Crystal & Symmetry & Case & experimental value & Theory & Remark & Result \\
\hline
Cr3 N4 Ta4 W1 & Amm2 & - & - & MACE-MPA-0 (machine-learned potential) & - & VRH shear modulus G 115.6 GPa; Hill-averaged Young's modulus 305.1 GPa; polycrystalline Poisson's ratio ν (Hill average) 0.319; longitudinal sound velocity v$_{l}$ (polycrystalline) 5.664 km/s; transverse wave speed c$_{T}$ in a polycrystalline solid 2.918 km/s; Θ$_{D}$ (elastic) 432.1 K \\
Al1 Cu1 Hg1 Te3 & Cm & - & - & GGA-PBEsol & - & VRH shear modulus G 20.68 GPa; Hill-averaged Young's modulus 54.70 GPa; polycrystalline Poisson's ratio ν (Hill average) 0.323; longitudinal sound velocity v$_{l}$ (polycrystalline) 3.513 km/s; transverse wave speed c$_{T}$ in a polycrystalline solid 1.798 km/s \\
Be1 S1 Se3 Zn3 & Cm & - & - & PET-OMat-S (machine-learned potential) & - & VRH shear modulus G 32.87 GPa; Hill-averaged Young's modulus 83.87 GPa; polycrystalline Poisson's ratio ν (Hill average) 0.276; longitudinal sound velocity v$_{l}$ (polycrystalline) 4.772 km/s; transverse wave speed c$_{T}$ in a polycrystalline solid 2.656 km/s; Θ$_{D}$ (elastic) 318.6 K \\
C10 F4 N4 S4 & P2$_{1}$/c & - & - & rVV10 & - & VRH shear modulus G 5.06 GPa; Hill-averaged Young's modulus 13.45 GPa; polycrystalline Poisson's ratio ν (Hill average) 0.329 \\
Ba1 O12 Sc2 Se4 & P$\bar{1}$ & - & - & MACE-MPA-0 (machine-learned potential) & - & VRH shear modulus G 17.54 GPa; Hill-averaged Young's modulus 45.55 GPa; polycrystalline Poisson's ratio ν (Hill average) 0.299; longitudinal sound velocity v$_{l}$ (polycrystalline) 3.992 km/s; transverse wave speed c$_{T}$ in a polycrystalline solid 2.139 km/s; Θ$_{D}$ (elastic) 277.9 K \\
Co2 Fe1 Mn3 & P4/mmm & - & - & MEAM (force field) & - & VRH shear modulus G 45.31 GPa; Hill-averaged Young's modulus 124.8 GPa; C$_{11}$ 183.9 GPa; C$_{12}$ 167.9 GPa; C$_{13}$ 153.4 GPa; C$_{33}$ 211.7 GPa \\
Ca2 O3 Y1 & P$\bar{3}$m1 & - & - & MACE-MPA-0 (machine-learned potential) & - & VRH shear modulus G 65.54 GPa; Hill-averaged Young's modulus 163.3 GPa; C$_{11}$ 190.7 GPa; C$_{12}$ 53.95 GPa; C$_{13}$ 65.56 GPa; C$_{33}$ 216.4 GPa \\
Ge1 In2 & Fm$\bar{3}$m & - & - & GGA-PBEsol & - & VRH shear modulus G 4.13 GPa; Hill-averaged Young's modulus 12.06 GPa; C$_{11}$ 57.11 GPa; C$_{12}$ 45.71 GPa; C$_{44}$ 3.32 GPa; polycrystalline Poisson's ratio ν (Hill average) 0.459 \\
Al1 Li1 Nb1 Rh1 & F$\bar{4}$3m & - & - & MACE-MPA-0 (machine-learned potential) & - & VRH shear modulus G 93.78 GPa; Hill-averaged Young's modulus 236.4 GPa; C$_{11}$ 246.3 GPa; C$_{12}$ 123.4 GPa; C$_{44}$ 124.5 GPa; polycrystalline Poisson's ratio ν (Hill average) 0.260 \\
LaIr2 & Fd-3m & - & - & CHGNet 0.3.0 (machine-learned potential) & - & VRH shear modulus G 24.26 GPa; Hill-averaged Young's modulus 69.39 GPa; C$_{11}$ 196.8 GPa; C$_{12}$ 149.7 GPa; C$_{44}$ 24.73 GPa; polycrystalline Poisson's ratio ν (Hill average) 0.430 \\
Ba1 Pb2 S4 Sr1 & P2/m & - & - & r²SCAN & - & VRH shear modulus G 29.18 GPa; Hill-averaged Young's modulus 73.93 GPa; polycrystalline Poisson's ratio ν (Hill average) 0.267; longitudinal sound velocity v$_{l}$ (polycrystalline) 4.057 km/s; transverse wave speed c$_{T}$ in a polycrystalline solid 2.288 km/s \\
IrCo2NiSi4 & Pmmm & - & - & PET-OMat-S (machine-learned potential) & - & VRH shear modulus G 35.62 GPa; Hill-averaged Young's modulus 101.0 GPa; polycrystalline Poisson's ratio ν (Hill average) 0.418; longitudinal sound velocity v$_{l}$ (polycrystalline) 5.440 km/s; transverse wave speed c$_{T}$ in a polycrystalline solid 2.038 km/s; Θ$_{D}$ (elastic) 303.8 K \\
Pt5Zn3 & Pbam & on the lattice of Pt5Al3 & - & PET-OMAD-S (machine-learned potential) & - & VRH shear modulus G 60.64 GPa; Hill-averaged Young's modulus 164.9 GPa; polycrystalline Poisson's ratio ν (Hill average) 0.360; longitudinal sound velocity v$_{l}$ (polycrystalline) 4.044 km/s; transverse wave speed c$_{T}$ in a polycrystalline solid 1.892 km/s; Θ$_{D}$ (elastic) 261.0 K \\
Mo1 S2 & C2/m & - & Mo1 S2 (phase not stated): Young's modulus 270 GPa (2D material) & r2SCAN+rVV10 & - & VRH shear modulus G 35.01 GPa; Hill-averaged Young's modulus 86.55 GPa; polycrystalline Poisson's ratio ν (Hill average) 0.236 \\
Au1 Mg2 Zr1 & I4/mmm & - & - & EAM (force field) & doubtful: it relaxed to a cell whose proportions differ from the given one's by over 8% & VRH shear modulus G 23.27 GPa; Hill-averaged Young's modulus 64.41 GPa; C$_{11}$ 155.3 GPa; C$_{12}$ 43.59 GPa; C$_{13}$ 89.09 GPa; C$_{33}$ 92.02 GPa \\
ordered Ta$_{0.5}$Nb$_{0.5}$ & Pmm2 & - & - & PET-OMat-S (machine-learned potential) & - & VRH shear modulus G 19.20 GPa; Hill-averaged Young's modulus 55.58 GPa; maximum zone-centre vibrational frequency of the computational cell 194.7 cm^-1; total energy with respect to the Fd$\bar{3}$m-ordered phase -1.721 meV per atom; polycrystalline Poisson's ratio ν (Hill average) 0.447; longitudinal sound velocity v$_{l}$ (polycrystalline) 4.028 km/s \\